Computed values

A neutral Rh vacancy (site 3 of 3) in Sr2Rh4CuSb3 (space group P-4m2) (30-atom cell) was studied in r²SCAN, where its mean outward shift of the defect site's first shell of neighbours equals -0.135 Å and its largest shift of a host atom equals 0.246 Å.